GGA-PBEsol run on CoCuSn2 (P-3m1), (10-10) surface, 13.8 Å film finished: surface energy = 1.25 J/m2
PBE+D3(BJ) run on ZnSiCS (R3m), point defect As(C), 1 of 7 replaced (remark: doubtful: it includes the strain energy of another functional's geometry) finished: substitution energy = -0.95 eV
GGA-PBE run on NbW2CN2 (C2), (100) surface, 6.1 Å film (remark: doubtful: it includes the strain energy of another functional's geometry) finished: surface energy = 3.04 J/m2
r²SCAN run on Mo (Im-3m) finished: density of states within about 0.2 eV of the Fermi level = 0.569 states/eV per atom, mean Fermi velocity = 8.244 10⁵ m/s
GGA-PBEsol run on TaNbRu2 (P4/mmm), point defect Zr(Ta), 1 of 8 replaced finished: substitution energy = -0.26 eV
LDA run on ZrTaTe4 (P-3m1) finished: density of states within about 0.4 eV of the Fermi level = 0.503 states/eV per atom
PBE+D3(BJ) run on Janus PtSSe finished: formation energy = -0.42 eV/atom
GGA-PBE run on Heusler MnCo2Si (Fm-3m), (110) surface, 3.9 Å thick film finished: work function = 4.65 eV